DFT results

Q: What does CCSD(T)//PBE0-D3(BJ) give for the gas-phase reaction [B(SiH3)3]2 → 2 B(SiH3)3 (remark: not checked against measurements)?
A: The dissociation enthalpy at 298 K is 210.0 kJ/mol.

Task: estimate the CCSD(T)//PBE0-D3(BJ) result for the gas-phase reaction [MgH2]2 → 2 MgH2 (remark: not checked against measurements).
Answer: dissociation enthalpy at 298 K 133.8 kJ/mol